Computed values

Ca1 O6 Pt3 (Cmmm, #65), (021) face | r2SCAN | E_surf 1.18 J m-2
Hf4 N8 Y3 (C2/m, #12) | r2SCAN | magnetic moment per atom 0.00 μ_B/atom
Ti2CdN (P63/mmc), (10-11) surface | r2SCAN | E_surf 1.88 J m-2
xenotime yttrium phosphate (I4₁/amd, #141) | r2SCAN | formation energy -3.30 eV per atom
Br12 Co1 Sc7 (R3̄, #148) | r2SCAN+rVV10 | volume per atom 26.1 Å^3/atom
Nb6 Ni6 Zn1 (R3̄m, #166), (101̄1) face | r2SCAN | E_surf 2.52 J m-2
Cu1 Ga5 Ti4 (P4/m, #83) | r2SCAN | volume per atom 15.1 Å^3/atom
Gd2 I2 Si1 (R3̄m, #166) | r2SCAN | G 11 GPa | Young modulus 28 GPa
magnesium boron nitride (P6₃/mmc, #194) | r2SCAN+rVV10 | magnetic moment per atom 0.00 μ_B/atom
Fe8 Ni1 (C2/m, #12), (311̄) face | r2SCAN | vacuum work function 4.03 eV
aluminum niobate (Pm, #6) | HSE06 | magnetic moment per atom 0.00 μ_B/atom
BaAg6Sn2 (P4/mmm), (102) surface | the study of adsorption in HSE06+D4 (starting from r2SCAN+rVV10's structures) | ΔE_H* (HSE06+D4) -0.03 eV